{"formula": "La3Pt9ZnB2", "sg": "P-3m1", "case": "C substituting for B, 1 in 4", "xc": "DFT (PBEsol)", "DOS within ~0.4 eV of E_F [states/eV per atom]": 0.250}
{"formula": "Rh3Y2Si", "sg": "R-3m, No. 166", "case": "V_Y^0 center, supercell size: 24 atoms", "xc": "r²SCAN+D3(BJ)", "DOS within ~0.4 eV of E_F [states/eV per atom]": 0.503}
{"formula": "MoNbS2Se2", "sg": "Cm, No. 8", "case": "ultrathin sheet, 1L nanosheet", "xc": "r²SCAN+D3(BJ)", "energy of cleavage [J/m^2]": 0.5}
{"formula": "La5AgZn4", "sg": "P4/mmm", "case": "(110) surface, 10.5 Å film", "xc": "HSE12s", "remark": "doubtful: the cells may differ in a second way, such as a distortion that only some of them made, so their differences needn't come from the stated change", "electron work function [eV]": 2.9}